With DFT-LDA, we obtain for spinel CuCrTiS4 in Imma (+1% biaxial strain in the (100) plane) a total magnetic moment per atom of 0.42 μB/atom. Calculations on α-plumbous oxide in P4/nmm with rev-vdW-DF2 yield an average electron effective mass of 0.33 m₀. With MACE-MPA-0 (machine-learned potential), we obtain for Pd3Ta in I4/mmm (on the lattice of Pd3Cu) a lowest ω_opt(Γ) (< 0 if imaginary) of 129.2 1/cm. With DFT-LDA, we obtain for SnSiO4 in Cmmm (+0.5% uniaxial strain along [100]) an energy relative to the unstrained structure of 0.300 meV atom⁻¹ and a σ_uniaxial (tensile > 0) of 2.151 GPa. With MACE-MPA-0+D3(BJ) (machine-learned potential), we obtain for ScInGa2O6 in R3 a mean atomic volume of 11.0 Å^3/atom. Calculations on ZrSSe in Cm with rVV10 yield a G_Hill of 22.82 GPa and a polycrystalline Young's modulus (Hill) of 56.63 GPa. Calculations on lithium manganese(II) phosphate in I-4 with mBJ yield a total magnetic moment per atom of 0.71 μB/atom. With DFT (PBE), we obtain for a 2D slab of zirconium(IV) telluride a near-Fermi-level density of states (DOS, window half-width ≈ 0.2 eV) of 0.299 states/eV per atom and an in-plane ⟨Y_2D⟩ of 39.92 N/m.